Crystal & Symmetry & Theory & Remark & Formation energy per atom [eV atom⁻¹] \\
\hline
VPd & P4/mmm, no. 123 & r2SCAN meta-GGA & - & -0.2 \\
TaMnNiRh & I$\bar{4}$m2, no. 119 & HSE06 hybrid DFT & doubtful: it relaxed to a cell whose proportions differ from the given one's by over 8% & -0.4 \\
Mg$_{2}$Cd$_{5}$S$_{5}$Se$_{2}$ & R3m, no. 160 & DFT (PBEsol) & - & -0.8 \\
PdAgZnTl & F-43m & HSE06 hybrid DFT & - & -0.2 \\
Hg$_{6}$S$_{5}$Se & C222, no. 21 & PET-OMat-S (machine-learned potential) & - & -0.1 \\
HfNF & R$\bar{3}$m, no. 166 & SevenNet-0 (machine-learned potential) & - & -2.6 \\
WPd$_{2}$Ni$_{2}$ & C2/m, no. 12 & MACE-MPA-0 (machine-learned potential) & - & -0.1 \\
Ta$_{2}$PdNiSi$_{4}$ & Pm, no. 6 & LAK & doubtful: it includes the strain energy of another functional's geometry & -0.2 \\
NaBaAgGeS$_{4}$ & I$\bar{4}$, no. 82 & SCAN+rVV10 & - & -1.2 \\
C2H4N2NiS4 & P21/c & HSE06 hybrid DFT & doubtful: it includes the strain energy of another functional's geometry & -0.2 \\
CrIr & P4/mmm, no. 123 & DFT-LDA & doubtful: it includes the strain energy of another functional's geometry & -0.2 \\
CdCo$_{3}$O$_{4}$ & R$\bar{3}$m, no. 166 & DFT (PBEsol) & - & -0.5 \\
CaTl2MoWO8 & R3m & DFT (PBEsol) & - & -2.0 \\
TlHgF3 & Pm-3m & SevenNet-l3i5 (machine-learned potential) & - & -1.6 \\
IrNi$_{7}$Ge$_{4}$ & P$\bar{3}$m1, no. 164 & SevenNet-0 (machine-learned potential) & - & -0.3 \\
ordered Hf$_{1.5}$Zr$_{0.5}$C & C2/m, no. 12 & AM05 & doubtful: it includes the strain energy of another functional's geometry & -0.7 \\